First-principles data

We ran optB86b-vdW on Co2CaGe2 (I4/mmm) (remark: doubtful: it includes the strain energy of another functional's geometry) and found that its formation energy is -0.5 eV/atom. When Pb4Au3PdNa4 (C222) is calculated with DFT (PBE) (remark: doubtful: it includes the strain energy of another functional's geometry), the formation energy is -0.2 eV/atom.